Calculated properties

crystal	symmetry	case	theory	remark	result
mercury zinc sulfide Hg3ZnS4	P-43m	neutral native Zn interstitial, 32-atom cell, from the pure elements	r2SCAN+SOC	doubtful: it includes the strain energy of another functional's geometry	formation energy 0.8 eV
AgCdGeLiSe3Te	P1	-	mBEEF	doubtful: it includes the strain energy of another functional's geometry	energy of mixing from Li2CdGeSe3Te and Ag2CdGeSe3Te in the Cm structure -0.795 meV/atom